Cd(OH)2·H2O (Pmn21)
functional: HSE06 hybrid DFT
calculated smallest direct band-gap energy E_g,dir: 4.18 eV

rhombohedral vanadium monoxide (#148)
functional: r2SCAN meta-GGA
relative volume expansion due to spin polarization: 8.91 %
magnetic deformation Σ_M: 2.05 %

trigonal rubidium potassium bromide RbKBr (#164)
functional: r2SCAN+rVV10
mass per unit volume: 2.15 g/cm^3
E_coh: 2.36 eV per atom
electronic density of states at the Fermi level N(E_F): 0.278 per eV per atom

CrNbVO6 (Cmmm)
functional: r2SCAN+U
formation enthalpy: -2.64 eV per atom